Simulation summary

compound, symmetry, method, remark, net magnetization [μB/atom]
FeVTe₃, "P2₁/m, monoclinic", r2SCAN+rVV10, -, 0.00
BaFeH₈, "P-4, tetragonal", r²SCAN, -, 0.00
PtGeF₆, "R-3, rhombohedral", r²SCAN, -, 0.00
LiCrVF₆, "P-31c, trigonal", r²SCAN, -, 0.67
Pb₃SiO₅, "P-1, triclinic", GGA-PBE, -, 0.00
Hf₅TaOs₃Cu, "P4/nmm, tetragonal", r²SCAN, -, 0.00
BaGa₂SiTe₆, "P1, triclinic", HSEsol, -, 0.00
AuF₃, "P6₁22, hexagonal", r2SCAN+rVV10, -, 0.00
TlGeCl3, R3m, r²SCAN, -, 0.00
Rb₃Nb₂AsSe₁₁, "Cc, monoclinic", r2SCAN+rVV10, -, 0.00
LiNi₂FeO₄, "P2/m, monoclinic", r2SCAN+U, -, 0.62
Zr₅MnGa₃, "P6₃/mcm, hexagonal", r²SCAN, -, 0.00
LiCrHfSe₄, "P2/m, monoclinic", r²SCAN, -, 0.00
AgFeCl₆, "P2/m, monoclinic", r2SCAN+U+rVV10, -, 0.00
CuSnF₇, "Imma, orthorhombic", r²SCAN, -, 0.00
CsRbMoO4, P63mc, GGA-PBE, -, 0.00
PdVO₄, "I4₁md, tetragonal", r2SCAN+rVV10, -, 0.00
SnO, "Cmce, orthorhombic", optB86b-vdW, -, 0.00
Ba₂La₂Th₂O₉, "C2/m, monoclinic", r²SCAN, -, 0.00
Na₅Zr₂F₁₃, "C2/m, monoclinic", r2SCAN0, -, 0.00
LiVN₂, "P4₁2₁2, tetragonal", r²SCAN, -, 0.00
Na2ZnAc2S5, P3m1, r2SCAN+rVV10, -, 0.00
SrCaF4, P21/m, r²SCAN, -, 0.00
Ba₂SrTi₃O₉, "Cmc2₁, orthorhombic", r²SCAN, -, 0.00
CsAu₃Se₂, "P-3m1, trigonal", HSEsol, -, 0.00
MgReO₄, "P2/c, monoclinic", r²SCAN, -, 0.17
Li₂Ti₂NbF₁₅, "I4/m, tetragonal", r2SCAN+rVV10, -, 0.00
Ni4GaGe, Pmn21, GGA-PBEsol, -, 0.00
Cu3Au-type Pt₃In, -, GGA-PBE, -, 0.00
NiMn₂Cr₂O₈, "P1, triclinic", r²SCAN, the magnetic order is undecided, 0.15
FeCrO₃, "R3c, rhombohedral", PBE+U, -, 0.00
YPtSn, "P-6m2, hexagonal", r²SCAN, -, 0.00